Computed values

At the LAK level, CaIn₂Se₄ (I4̄2m, no. 121) shows a hole effective mass mh* harmonically averaged over directions of 1.504 m_0.
According to PBEsol, Pb2SSe (P2/m) (-1% biaxial strain in the (010) plane) has an average volume per atom of 27 Å3/atom.